Calculated properties

Formula & Theory & Remark & Adatom hop rate per path along the easy diffusion direction at 25 °C [s⁻¹] & Adatom hop rate per path along the easy diffusion direction at 100 °C [s⁻¹] & Adatom hop rate per path along the easy diffusion direction at 250 °C [s⁻¹] & Adatom hop rate per path along the easy diffusion direction at 400 °C [s⁻¹] \\
\hline
lone P ad-atom on Cu(111) & transition-state theory on RPBE with r2SCAN+rVV10's prefactor & the same calculation in r2SCAN+rVV10 missed its lab check on barriers; only a scale, as the barrier is under 3 kT & 2.4e+11 & 4.3e+11 & 8.4e+11 & 1.2e+12 \\
single W adatom on one layer of pseudomorphic Ag on Ru(0001) & transition-state theory on RPBE with r2SCAN+rVV10's prefactor & not checked against measurements; the adatom is metastable, as it's lower once it enters or rearranges the surface; the added element's arrangement is assumed; only a scale, as the barrier is under 3 kT & 4.9e+11 & 5.7e+11 & 6.7e+11 & 7.4e+11 \\
a single Mo adatom on W(110) with Zr in a quarter of its top layer & transition-state theory on RPBE with r2SCAN+rVV10's prefactor & not checked against measurements; the added element's arrangement is assumed & 2e-22 & 1.9e-15 & 1.7e-07 & 0.0043 \\